DFT results

Crystal, System, Functional, Remark, Oxygen-17 quadrupolar coupling C_Q [MHz], Asymmetry parameter of the nuclear quadrupole interaction
non-crystalline InGaZnO4 formed by cooling at 3 kelvin per picosecond, "O atom (bonded to 1 In, 1 Ga and 1 Zn; 3.16 Å from the defect) at an O vacancy holding one H (charge +1; as H on metal; the missing O was bonded to 3 In; nearest metals In at 2.1 Å, In at 2.1 Å, In at 2.2 Å, Zn at 2.9 Å and Ga at 3.4 Å)", r2SCAN, such values missed their lab check; a learned potential made the glass, 4.11, 0.47